{"formula": "monoclinic HfO2", "sg": "P2_1/c", "case": "Ba–W defect pair (Ba_{Hf}–W_{Hf}), charge +1, spin 1/2, about C1 symmetry, nucleus: O with 1 O at 2.03 Å and 4 Hf at 2.15 to 2.79 Å, with the most spin", "xc": "DFT-HSE06", "remark": "a lower, rearranged state exists", "principal ¹⁷O hyperfine value (smallest in size) [MHz]": 8.95, "principal ¹⁷O hyperfine value (middle in size) [MHz]": 10.6, "principal ¹⁷O hyperfine value (largest in size) [MHz]": -260, "core-polarization part of the isotropic ¹⁷O hyperfine coupling [MHz]": 77.7}